| formula | system | theory | remark | charge state with minimum formation energy at the GaN VBM [e] | stable defect charge state at E$_F$ = E$_C$ of GaN [e] |
|---|---|---|---|---|---|
| N vacancy with 2 H atoms added near the interface between Al$_2$O$_3$ and GaN(0001) | 4.1 Å into the GaN from interface 1, the Ga face, (0001), of GaN against Al2O3 | r2SCAN | one site in one model; shallow levels aren't counted | 3 | 1 |